zinc-blende GeSi in F-43m, #216, Zn_i defect; r2SCAN with HSE06 band edges (remark: further charges may be stable); number of unpaired spins in charge state +1 1; number of unpaired spins in charge state 0 0.00
HfZr3O8 in P1, Nb on Hf's site; r2SCAN with HSE06 band edges; number of unpaired spins in charge state +1 0.00; number of unpaired spins in charge state 0 1; number of unpaired spins in charge state -1 2
edgarbaileyite (Hg6Si2O7), N_O defect, site multiplicity 4, Wyckoff letter i, coordinates 0.19, 0, 0.88; r2SCAN with HSE06 band edges; number of unpaired spins in charge state 0 1; number of unpaired spins in charge state -1 0.00
Sc2GeTe4 in C2/m, #12, Ge_Te defect, site multiplicity 4, Wyckoff letter i, coordinates 0.37, 0, 0.02; r2SCAN+rVV10 with HSE06 band edges (remark: further charges may be stable); number of unpaired spins in charge state +2 0.00; number of unpaired spins in charge state -1 1; number of unpaired spins in charge state -2 0.00
Ga2TeS4 in I4/m, #87, O_S defect; r2SCAN+rVV10 with HSE06 band edges (remark: further charges may be stable); number of unpaired spins in charge state +1 1; number of unpaired spins in charge state 0 0.00
CaMg2As2 in P-3m1, Co on Mg's site; r2SCAN with HSE06 band edges; number of unpaired spins in charge state 0 3; number of unpaired spins in charge state -1 2
Lu6WO12 in R-3, #148, V_O defect, on the 18f position with (x, y, z) = (0.03, 0.22, 0.4); r2SCAN with HSE06 band edges (remark: further charges may be stable); number of unpaired spins in charge state +2 0.00; number of unpaired spins in charge state +1 1
K4(H2P2O7)2·H2O in C2/c, #15, K_i defect; r2SCAN with HSE06 band edges (remark: further charges may be stable); number of unpaired spins in charge state +1 0.00; number of unpaired spins in charge state 0 1
HgCdO2 in C2/m, #12, F_O defect; r2SCAN with HSE06 band edges (remark: further charges may be stable; The perfect crystal gains by a distortion that a defect or a carrier set off in another calculation, so it is probably unstable at 0 K, and these numbers are for the undistorted form); number of unpaired spins in charge state +1 0.00; number of unpaired spins in charge state 0 1
Bi(HSeO3)(SeO3) in Cc, #9, V_H defect; r2SCAN+rVV10 with HSE06 band edges (remark: further charges may be stable); number of unpaired spins in charge state +1 0.00; number of unpaired spins in charge state 0 1; number of unpaired spins in charge state -1 0.00
ABW-type RbAlSiO4, Ti_Al defect; r2SCAN with HSE06 band edges; number of unpaired spins in charge state +1 0.00; number of unpaired spins in charge state 0 1
Mg2Cd2Te3Se in C2, Ce on Cd's site; r2SCAN+rVV10 with HSE06 band edges (remark: further charges may be stable); number of unpaired spins in charge state +1 1; number of unpaired spins in charge state 0 2
Ag2HgGeTe2S2 in C2, #5, N_Te defect; r2SCAN+rVV10 with HSE06 band edges; number of unpaired spins in charge state 0 1; number of unpaired spins in charge state -1 0.00
Na2PtSe2 in Cmc2_1, #36, V_Se defect, 4a (0, 0.05, 0.26); r2SCAN with HSE06 band edges (remark: further charges may be stable); number of unpaired spins in charge state 0 0.00; number of unpaired spins in charge state -1 1; number of unpaired spins in charge state -2 0.00
Y3CuSiS7 in P6_3, #173, Y_Cu defect; r2SCAN with HSE06 band edges (remark: further charges may be stable); number of unpaired spins in charge state +2 0.00; number of unpaired spins in charge state +1 1
Hf2ON2 in P1, #1, O_i defect; r2SCAN with HSE06 band edges; number of unpaired spins in charge state +1 1; number of unpaired spins in charge state 0 0.00; number of unpaired spins in charge state -2 0.00
Cd4Al6MoO16 in I-43m, interstitial H; r2SCAN with HSE06 band edges; number of unpaired spins in charge state +1 0.00; number of unpaired spins in charge state 0 1; number of unpaired spins in charge state -1 0.00
Ca2Al2Sn2O9 in Pbcn, #60, V_Al defect; r2SCAN with HSE06 band edges (remark: further charges may be stable); number of unpaired spins in charge state +3 0.00; number of unpaired spins in charge state +2 1; number of unpaired spins in charge state +1 0.00; number of unpaired spins in charge state 0 1; number of unpaired spins in charge state -2 1; number of unpaired spins in charge state -3 0.00
spinel magnesium orthogermanate, Al_Mg defect; r2SCAN with HSE06 band edges (remark: further charges may be stable); number of unpaired spins in charge state +1 0.00; number of unpaired spins in charge state 0 1
Bi3SbO7 in P-1, Cr on Sb's site, site 1a at 0 0 0; r2SCAN with HSE06 band edges; number of unpaired spins in charge state +1 0.00; number of unpaired spins in charge state 0 1; number of unpaired spins in charge state -1 2; number of unpaired spins in charge state -2 3
Rb2Se2 in P-62m, #189, I_Se defect, 4h (1/3, 2/3, z) site with z = 0.2; r2SCAN+rVV10 with HSE06 band edges (remark: further charges may be stable); number of unpaired spins in charge state 0 1; number of unpaired spins in charge state -1 0.00
Ba2CaWO6 (barium calcium tungsten oxide) in I4/m, #87, Li_Ca defect; r2SCAN with HSE06 band edges; number of unpaired spins in charge state +1 0.00; number of unpaired spins in charge state 0 1; number of unpaired spins in charge state -1 0.00
AgZnPO4 in P21, interstitial Ag; r2SCAN with HSE06 band edges; number of unpaired spins in charge state +1 0.00; number of unpaired spins in charge state 0 1; number of unpaired spins in charge state -1 0.00
monoclinic LaTaO4 in P21/c, Zr on La's site; r2SCAN with HSE06 band edges (remark: further charges may be stable); number of unpaired spins in charge state +2 1; number of unpaired spins in charge state +1 0.00; number of unpaired spins in charge state 0 1